According to RPBE on rescaled r2SCAN geometries, a free-standing 1.75 nm thick (100) film of CoSi (P213) (32 atomic layers, both faces Co/Si-terminated and cut 0.87 Å above the next Co/Si layer, with 5.2 H atoms/nm² adsorbed in an ordered layer on the top face) (remark: functionals differ widely on its moments) has a maximum magnetic moment per atomic site of 0.80 μB, a min. on-site moment μ_min (negative if antiparallel to μ_max) of -0.06 μB and a sum of local magnetic moments per 33-atom cell of 1.27 μB.